First-principles data

compound	case	method	remark	log10 of the reaction probability per collision from the gas (300 °C, if the layer doesn't block it)
the reaction Rh(CH2CHCHCH2)(Cp)* → Rh(CH2CHCHCH2)* + (Cp)* on Rh(111) precovered with 12.7 H per nm²	1.57 nm² cell	harmonic transition-state theory on r2SCAN+rVV10//rev-vdW-DF2	the same calculation in rev-vdW-DF2 missed its lab check on clean surfaces' barriers; the slab's lower magnetic state isn't used; may be too fast, as any rise to the separated fragments isn't counted	0.0
HI(ads) → H(ads) + I(ads) on Ir(111) with 5.8 I atoms per nm² preadsorbed	1.03 nm² cell	harmonic transition-state theory on optB88-vdW//rev-vdW-DF2	the same calculation in rev-vdW-DF2 missed its lab check on clean surfaces' barriers; any barrier to entering the layer is left out	0.0
the reaction N2O* → NO* + N* on Ru(0001) precovered with 0.6 cymene per nm²	1.59 nm² cell, cymene: p-cymene	harmonic transition-state theory on r2SCAN+rVV10//rev-vdW-DF2	the same calculation in rev-vdW-DF2 missed its lab check on clean surfaces' barriers; any barrier to entering the layer is left out	0.0
the reaction MoF6* → MoF5* + F* on Mo(321) precovered with 5.4 CH3 per nm²	1.11 nm² cell	harmonic transition-state theory on RPBE//rev-vdW-DF2	may be too fast, as any rise to the separated fragments isn't counted; further bonds break past the saddle	0.0